Computed values

Crystal & Symmetry & System & Method & Remark & Result \\
\hline
clean α-Al$_{2}$O$_{3}$(0001) & - & surface O atom (bonded to H and 3 Al; donating an H bond to O; 0.1 Å below the adsorbate-free surface's top heavy atom) beside reacted HCOOH (split into CHO2 (on Al) and H (on O)), coverage 0.73 × 10¹⁴ cm⁻² & PBEsol ΔSCF on r2SCAN+rVV10 geometries & other products may be lower & E$_{B}$(O 1s) (adsorbate-free surface E$_{vac}$ = 0, calibrated to one experimental line) 537.25 eV; ΔBE(O 1s) vs. the substrate peak 1.78 eV \\
clean surface of InGaZnO$_{4}$ in the amorphous phase & - & N atom (bonded to 2 C and Si) of intact adsorbed SiH(NMe2)3, coverage 0.86 × 10¹⁴ cm⁻² & PBEsol ΔSCF on r2SCAN+rVV10 geometries & its lab check passed, but had no case like this; one small patch, and a learned potential made the glass; at best metastable, as a reacted form is lower; a bond of the surface opens & E$_{B}$(N 1s) (adsorbate-free surface E$_{vac}$ = 0, calibrated to one experimental line) 404.22 eV \\
polar orthorhombic (Pca21) ZrO2 with Y on 6.25% of the cation sites, Ti on 3.12% of the cation sites and compensating vacancies on 1.56% of the O sites & - & stress-free, one quasi-random Zr29Y2TiO63 cell, uniform polarization reversal through the tetragonal structure & r2SCAN+rVV10 & - & saddle-point volume per cation site 34.08 Å3; calculated band-gap energy (at the transition state) 3.25 eV \\
4H-SiC & P6$_{3}$mc, hexagonal & boron–boron defect pair (B$_{\mathrm{Si}}$–B$_{\mathrm{Si}}$), lowest-energy configuration for each charge state & DD-r2SCAN & the pair may not be bound; not checked against measurements & ΔV$_{rel}$ (q = -2, E$_{F}$ = E$_{V}$) -11.6 Å3; Ω$_{rel}$ for q = -2 with E$_{F}$ at the conduction-band minimum -12.6 Å3; formation energy shift per percent of tensile biaxial (001) strain, q = -2, at E$_{F}$ = E$_{V}$ 381 meV/%; lowest slope of formation energy vs. tensile strain among defect orientations, uniaxial stress along [100], charge -2, Fermi level at the valence band maximum 149 meV/%; upper limit over orientations of the formation energy vs. tensile strain slope, uniaxial stress along [100], charge -2, Fermi energy at the valence band edge 154 meV/% \\
hydroxylated low-cristobalite SiO$_{2}$(101) with 4.9 non-geminal silanols per nm² & - & etch step (*O)3Si(OH) + HI(g) → (*O)3SiI + H2O(g) (HI replacing OH), 1.63 nm² supercell & ωB97M-V//r2SCAN+rVV10 with a CCSD(T) cluster correction & not checked against measurements & adsorption energy before reaction (negative if bound) -0.19 eV; net reaction energy including product desorption, relative to the separated reactants 0.51 eV; energy of the adsorbed products relative to the separated reactants, before desorption -0.03 eV; product desorption energy 0.54 eV \\
B1 MgO & - & platinum incorporated on the magnesium sublattice, charge state +2, free-carrier scattering neglected, defect concentration 1 × 10²⁰ cm⁻³ & r2SCAN + T-matrix and Boltzmann transport & this method missed its lab check on dopants that give free carriers; the defect's scattering is probably a little low & 200 K lattice thermal conductivity 47.5 W m-1 K-1; 400 K lattice thermal conductivity 28.2 W m-1 K-1; 600 K lattice thermal conductivity 19.3 W m-1 K-1 \\
cyclo[C(CH$_{3}$)CH$_{2}$CH$_{2}$CH$_{2}$CH](ads) on Ru(0001) & - & - & RPBE//rev-vdW-DF2 & the same calculation in rev-vdW-DF2 missed its lab check & adsorption energy E$_{ads}$ (negative = bound) 0.22 eV; E$_{form}$ using CH$_{4}$ gas and H$_{2}$ gas as references 6.19 eV \\
single gas-phase pair of neutral Te and Hg atoms & - & lowest-energy state found, with respect to the isolated atoms & scalar-relativistic CCSD(T) & not checked against measurements & energy relative to the separated atoms at R = 0.9 Å 562.5 eV; energy relative to the separated atoms at R = 1 Å 357.8 eV; energy relative to the separated atoms at R = 1.1 Å 227.9 eV; energy relative to the separated atoms at R = 1.2 Å 145.8 eV; energy relative to the separated atoms at R = 1.3 Å 93.90 eV; energy relative to the separated atoms at R = 1.4 Å 60.78 eV \\
reaction W(N(CH3)2)2* + H* → W(N(CH3)2)* + HN(CH3)2* on Si-terminated tetragonal WSi2(112) & - & - & optB88-vdW//rev-vdW-DF2 & this method puts whole depositions too far uphill & surface reaction energy ΔE, each adsorbate in its own cell 0.47 eV \\
monoclinic ZrO$_{2}$ & - & tungsten incorporated on the zirconium sublattice, overall spin moment 0 μB when the defect charge is +2, 1 μB when it is +1 & HISS & such values missed their lab check & vertical emission energy for radiative electron capture at charge state +2 1.84 eV; E$_{abs}$ for electron photoemission to the conduction band from q = +1 (vertical) 3.83 eV \\
single gas-phase pair of neutral Rb and Te atoms & - & lowest-energy state found, with respect to the isolated atoms & scalar-relativistic ωB97M-V & not checked against measurements & energy relative to the separated atoms at R = 0.3 Å 11242.2 eV; energy relative to the separated atoms at R = 0.35 Å 7704.3 eV; energy relative to the separated atoms at R = 0.4 Å 5336.5 eV; energy relative to the separated atoms at R = 0.45 Å 3787.9 eV; energy relative to the separated atoms at R = 0.5 Å 2784.2 eV; energy relative to the separated atoms at R = 0.6 Å 1617.6 eV \\
gas-phase dissociative electron attachment e⁻ + Hf(OMe)4(PH3) → Hf(OMe)4⁻ + PH3 & - & - & PBE0-D3(BJ)//ωB97X-D3(BJ) & not checked against measurements & thermodynamic threshold energy at 0 K 0.82 eV \\
α-TeO$_{2}$ & P4$_{1}$2$_{1}$2, tetragonal & niobium incorporated on the tellurium sublattice & r2SCAN with HSE06 band edges & this method missed its lab check & maximum stable charge state, q$_{max}$ 1 e; lower limit of the stable charge states -1 e \\
self-trapped holes (a peroxide at charge +2) in amorphous In2O3 & - & on atoms within a few Å of an O site at the top of the valence band, originally bonded to In at 2.06 Å, In at 2.10 Å, In at 2.12 Å, Fermi level at the conduction band minimum, against the perfect film & hybrid DFT (HSE06) & a learned potential made the glass; not checked against measurements, and a related check on crystals missed; a single hole may be bound too weakly; one site in one model; includes a lasting rearrangement of the glass & formation energy of the defect in the +1 charge state 1.02 eV \\
gas-phase reaction Si(vinyl)4 → SiH(vinyl)3 + C2H2 & - & - & r2SCAN-D4//PBE0-D3(BJ) & not checked against measurements & one-step enthalpic barrier at 298 K 363.3 kJ/mol \\
conversion of [NbO(OH)3(H2O)2] to [NbOF(OH)2(H2O)2] in water with uptake of HF and release of H2O & - & - & PBE0-D3(BJ)/SMD//B3LYP-D4 with 12 explicit outer waters & not checked against measurements, and ωB97M-V/SMD's mean absolute error on binding constants is 1.8 log units & log_10 K (25 °C) 7.1 \\
amorphous In-Ga-Zn oxide (In:Ga:Zn = 3:2:1) & - & O atom (bonded to 2 In and 1 Ga at 1.84 to 2.12 Å), defect-free, quenched sample 1 & HSE06 on r2SCAN geometries & such values missed their lab check; a learned potential made the glass & oxygen-17 quadrupolar coupling C_Q 5.55 MHz \\
BaAu$_{5}$ & P6/mmm, hexagonal & DFT-r2SCAN optimised crystal structure & LAK & - & mean Fermi velocity v$_{F}$ 8.78 ×10⁵ m/s \\
H$_{2}$O$_{2}$-adsorbed hydroxylated bixbyite Y$_{2}$O$_{3}$ (111) surface, 3.1 bridging OH groups/nm² & - & coverage 0.52 per nm², reacted: split into O2H (on Y) and H (on O), 1 O-H bond opened & ωB97M-V//r2SCAN+rVV10 & not checked against measurements; other products may be lower & E$_{ads}$ for reactive adsorption from the gas phase (negative if exothermic) -2.24 eV \\
S-Al$_{2}$CuMg & - & (100) surface orientation, [001] transport direction, no grain boundaries, purely diffuse surface scattering & r2SCAN + a Boltzmann size-effect model & not checked against measurements; its bulk resistivity comes from a calculation that missed its lab check & 295 K resistivity of a 5 nm-thick film 10.9 micro-ohm cm; 295 K resistivity of a 10 nm-thick film 8.49 micro-ohm cm; 295 K resistivity of a 20 nm-thick film 7.06 micro-ohm cm \\
amorphous In–Y mixed oxide, In:Y = 5:1 in at.% & - & - & hybrid DFT (HSE06) & a learned potential made the glass; not checked against measurements & In contribution to the VBM 6 %; Y contribution to the VBM 1 %; O contribution to the VBM 93 % \\
single gas-phase pair of neutral F and Si atoms & - & lowest-energy state found, with respect to the isolated atoms & scalar-relativistic r2SCAN & not checked against measurements & energy relative to the separated atoms at R = 0.8 Å 73.64 eV; energy relative to the separated atoms at R = 0.9 Å 38.36 eV; energy relative to the separated atoms at R = 1 Å 18.04 eV; energy relative to the separated atoms at R = 1.1 Å 6.525 eV; energy relative to the separated atoms at R = 1.2 Å 0.109 eV; energy relative to the separated atoms at R = 1.3 Å -3.359 eV \\
an extra Rh atom in amorphous Ti38B25N37 & - & relaxed from the largest voids, mean over sites & PBEsol on r2SCAN geometries & not checked against measurements; a learned potential made the glass & solution energy referenced to bulk Rh -0.12 eV \\
lone Ir adatom on 3% biaxially compressed Rh(111) & - & - & r2SCAN+rVV10 & this method missed its lab check on metal adatoms; the program warned about an electronic state; functionals disagree on its spin; the slab's magnetism may be an artefact & atomic adsorption energy with respect to the isolated atom (negative means binding) -5.051 eV \\
BaCu$_{2}$As$_{2}$ & I4/mmm, tetragonal & DFT-r2SCAN optimised crystal structure & LAK + Boltzmann transport with a constant mean free path & not checked against measurements & transverse orbital magnetoresistance Δρ/ρ at Bλ = 100 T nm (averaged over three axes) 1.2 %; transverse orbital magnetoresistance Δρ/ρ at Bλ = 1000 T nm (averaged over three axes) 33 %; orbital Δρ$_{∥}$/ρ$_{0}$ averaged over three axes at Bℓ = 100 T·nm 0.41 %; orbital Δρ$_{∥}$/ρ$_{0}$ averaged over three axes at Bℓ = 1000 T·nm 8.4 % \\
β-Ga$_{2}$O$_{3}$ & C2/m, monoclinic & nitrogen–vacancy defect pair (N$_{\mathrm{O}}$–V$_{\mathrm{O}}$), charge +2, spin 1/2, on the O site with 4 Ga at a mean 2.01 Å and the O site with 3 Ga at a mean 1.87 Å, about C1 symmetry, nucleus: Ga with 6 O at 1.92 to 2.09 Å, 3.43 Å from the atom with the most spin & DD-PBE0 on HSE06 geometries & - & ⁶⁹Ga quadrupole coupling constant 12.5 MHz; Voronoi atomic spin population ρ -0.001 electrons \\
Si3Ge (P-4m2) with B on 3.12% of the Ge sites (3.8×10²⁰ cm⁻³) & - & ordered alloy, periodic array of neutral dopants, at the undoped r2SCAN lattice, no spin-orbit coupling & LAK on r2SCAN geometries & the same calculation in HSE06 missed its lab check & calculated ΔE$_{g}$ on doping (host-like band edges) 0.003 eV \\
F in a subsurface interstitial site of stepped Mo(321) & - & areal fluorine concentration 1.8 nm⁻², lowest-energy configuration with the atom in the first 2.15 Å below the surface & BEEF-vdW on rescaled rev-vdW-DF2 geometries & the same calculation in rev-vdW-DF2 missed its lab check on pure metals; a host atom moved far off its site & F absorption energy relative to gas-phase HF − ½ H$_{2}$ (negative = exothermic) 3.58 eV; energy referenced to fluorine adsorbed on the surface 5.51 eV \\
amorphous HfO2 with 6.7 OH per nm² & - & reaction O-[C6H11]* + MoO2Cl2 → O-MoOCl2(O[C6H11])* at a full inhibitor layer of 3-hexyne (bound by hexyne + H* → C6H11*; 2.5 per nm²), 1.19 nm² cell & HSE06-D3(BJ)//r2SCAN+rVV10 & not checked against measurements; one patch of a glass that a learned potential made & ΔE$_{rxn}$ (separated reactants → adsorbed products) -1.27 eV \\
zircon (ZrSiO$_{4}$) & - & diffusion of interstitial carbon, path: the lowest for long-range travel along one line, charge +4 & DFT (r2SCAN) & a rival form or path lies close; not checked against measurements & lowest principal value of the elastic dipole difference, saddle point minus orientation-averaged ground state (positive = expansive) -11.3 eV; middle eigenvalue of ΔP = P$_{saddle}$ − ⟨P$_{ground}$ state⟩, with ⟨ ⟩ the average over orientations (positive for lattice expansion) 5.4 eV; max. principal value of the migration dipole tensor, transition state minus orientational average of the ground state (> 0 for expansion) 10.2 eV \\
reaction CrO$_{2}$(OH)(g) + e⁻ → CrO$_{2}$⁺(g) + OH(g) + 2e⁻ & - & - & r2SCAN-D4//ωB97X-D3(BJ) & not checked against measurements; the double hybrid and the other functionals disagree & thermodynamic threshold energy at 0 K 13.88 eV \\
pristine TiN(100) compared to amorphous Si$_{3}$N$_{4}$ bearing NH$_{2}$ (4.3 nm⁻²) and NH (4.3 nm⁻²) & - & initial uptake of RuO4 after the inhibitor ethanol (100 Pa; a layer with a one-molecule gap in each cell wherever it stays), partial pressure of the precursor: 10 Pa & transition-state theory on rev-vdW-DF2//r2SCAN+rVV10 (no better than guessing on published processes) & this method missed its lab check on sticking probabilities; first steps on ideal surfaces, not a film's selectivity; one patch of a glass that a learned potential made; the slab has a lower form; this approach missed its lab check on selectivity; uptake on Si3N4 is rough; uptake on TiN(100) is rough & log₁₀ of the uptake-rate ratio of TiN(100) to Si$_{3}$N$_{4}$ at 150 °C 9.5; log₁₀ of the uptake-rate ratio of TiN(100) to Si$_{3}$N$_{4}$ at 250 °C 9.0 \\